DFT results

Within HSE06 on r²SCAN geometries, an O atom (bonded to 3 Ga and 1 Zn; 2.88 Å from the defect) at an O vacancy (charge 0; the missing O was bonded to 2 Ga and 2 Zn; nearest metals Ga at 1.6 Å, Ga at 1.8 Å, Zn at 2.5 Å, Zn at 2.6 Å and Zn at 2.8 Å) in amorphous Ga-Zn-O with Ga:Zn = 2:1 (remark: such values missed their lab check; a learned potential made the glass) is found to have an oxygen-17 quadrupolar coupling C_Q of -1.93 MHz.

An O atom (neighbours In at 2.03 Å (which has 6 O), In at 2.03 Å (6 O), In at 2.10 Å (6 O); 3.63 Å from the defect) at an O vacancy holding one H (charge -1; as H on metal; the missing O was bonded to 3 In; nearest metals In at 1.8 Å, In at 2.1 Å, In at 2.4 Å, In at 3.4 Å and In at 3.6 Å) in amorphous In-Zn-O with In:Zn = 5:1 was studied in r2SCAN meta-GGA (remark: such values missed their lab check; a learned potential made the glass; it may ionize in a larger cell; metals trap two of the electrons, and in HSE06 such forms are almost never as stable as charge +1), where its oxygen-17 quadrupolar coupling C_Q equals 4.08 MHz and its asymmetry parameter of the nuclear quadrupole interaction equals 0.14.

Within LAK on r²SCAN geometries, an O atom (bonded to 3 Ga; 3.04 Å from the defect) at interstitial H (charge +1; as a hydroxyl; nearest metals Ga at 2.3 Å, Zn at 2.3 Å, Ga at 2.7 Å, Ga at 3.0 Å and Ga at 3.6 Å) in amorphous Ga-Zn oxide (Ga:Zn = 5:1) (remark: such values missed their lab check; a learned potential made the glass) is found to have an oxygen-17 quadrupolar coupling C_Q of 5.28 MHz.

Within LAK on r²SCAN geometries, an O atom (bonded to 2 In and 1 Ga; 2.51 Å from the defect) at an O vacancy holding two H (charge +2; as one H on metal and a hydroxyl; the missing O was bonded to 1 In and 2 Ga; nearest metals Ga at 1.9 Å, In at 2.2 Å, Ga at 2.5 Å, Ga at 2.8 Å and Ga at 3.6 Å) in amorphous In-Ga-O with In:Ga = 1:2 (remark: such values missed their lab check; a learned potential made the glass) is found to have an oxygen-17 quadrupolar coupling C_Q of -3.58 MHz.

An O atom (bonded to 2 In and 1 Zn; 3.79 Å from the defect) at interstitial H (charge +1; as a hydroxyl; nearest metals Ga at 2.5 Å, In at 2.6 Å, In at 2.6 Å, In at 2.9 Å and In at 3.1 Å) in amorphous In-Ga-Zn-O (In:Ga:Zn = 5:1:3) was studied in r2SCAN meta-GGA (remark: such values missed their lab check; a learned potential made the glass), where its oxygen-17 quadrupolar coupling C_Q equals 3.46 MHz and its asymmetry parameter of the nuclear quadrupole interaction equals 0.57.

Within HSE06 on r²SCAN geometries, an O atom (bonded to 3 In and 1 Zn; to 3 In and 2 Zn without the defect; 3.20 Å from the defect) at an O vacancy (charge 0; the missing O was bonded to 3 In and 2 Zn; nearest metals Zn at 1.6 Å, In at 1.9 Å, In at 2.4 Å, Zn at 2.4 Å and In at 2.7 Å) in amorphous In-Zn oxide (In:Zn = 1:2) (remark: such values missed their lab check; a learned potential made the glass; includes a lasting rearrangement of the glass) is found to have an oxygen-17 quadrupolar coupling C_Q of 2.24 MHz.

Within LAK on r²SCAN geometries, an O atom (bonded to 1 In and 2 Ga; 3.22 Å from the defect) at an O vacancy (charge 0; the missing O was bonded to 3 Ga; nearest metals Ga at 1.5 Å, Ga at 1.7 Å, Ga at 1.9 Å, Ga at 3.6 Å and Ga at 3.6 Å) in amorphous In-Ga-O with In:Ga = 1:5 (remark: such values missed their lab check; a learned potential made the glass) is found to have an oxygen-17 quadrupolar coupling C_Q of 4.93 MHz.

An O atom (bonded to 1 In, 1 Ga and 1 Zn at 1.83 to 2.19 Å) in amorphous In-Ga-Zn-O (In:Ga:Zn = 2:1:1) (defect-free, quenched sample 8) was studied in r²SCAN with semicore states (remark: such values missed their lab check; a learned potential made the glass; the sign means little, as η is near 1), where its oxygen-17 quadrupolar coupling C_Q equals 3.46 MHz.

An O atom (bonded to 2 In and 1 Ga; 2.90 Å from the defect) at an O vacancy holding two H (charge +2; as one H on metal and a hydroxyl; the missing O was bonded to 2 In and 1 Ga; nearest metals Ga at 1.7 Å, In at 2.3 Å, In at 2.9 Å, In at 3.3 Å and Zn at 3.4 Å) in amorphous In-Ga-Zn-O (In:Ga:Zn = 3:1:1) was studied in HSE06 on r²SCAN geometries (remark: such values missed their lab check; a learned potential made the glass; includes a lasting rearrangement of the glass), where its oxygen-17 quadrupolar coupling C_Q equals 6.19 MHz.

Within r2SCAN meta-GGA, an O atom (bonded to 3 Ga; 2.68 Å from the defect) at an O vacancy (charge 0; the missing O was bonded to 2 Ga and 1 Zn; nearest metals Ga at 1.5 Å, Ga at 1.6 Å, Zn at 2.7 Å, Ga at 3.0 Å and Ga at 3.5 Å) in amorphous In-Ga-Zn oxide (In:Ga:Zn = 1:4:1) (remark: such values missed their lab check; a learned potential made the glass) is found to have an oxygen-17 quadrupolar coupling C_Q of 5.40 MHz and an asymmetry parameter of the nuclear quadrupole interaction of 0.18.

Within HSE06 on r²SCAN geometries, an O atom (neighbours Ga at 1.84 Å (which has 4 O), Zn at 1.95 Å (4 O), In at 2.04 Å (5 O); 2.58 Å from the defect) at interstitial H (charge -1; as H on metal; nearest metals Zn at 1.7 Å, Ga at 1.7 Å, Zn at 2.6 Å, Ga at 3.2 Å and In at 3.3 Å) in amorphous In-Ga-Zn-O (In:Ga:Zn = 1:1:2) (remark: such values missed their lab check; a learned potential made the glass; usually not the lowest form at this charge; includes a lasting rearrangement of the glass) is found to have an oxygen-17 quadrupolar coupling C_Q of 4.43 MHz and an asymmetry parameter of the nuclear quadrupole interaction of 0.51.

An O atom (bonded to 2 Ga and 1 Zn; to 2 Ga and 2 Zn without the defect; 2.81 Å from the defect) at an O vacancy holding one H (charge +1; as H on metal; the missing O was bonded to 1 Ga and 2 Zn; nearest metals Zn at 1.7 Å, Zn at 2.0 Å, Ga at 2.9 Å, Ga at 3.0 Å and Ga at 3.4 Å) in amorphous Ga-Zn oxide (Ga:Zn = 1:1) was studied in HSE06 on r²SCAN geometries (remark: such values missed their lab check; a learned potential made the glass), where its oxygen-17 quadrupolar coupling C_Q equals -6.27 MHz.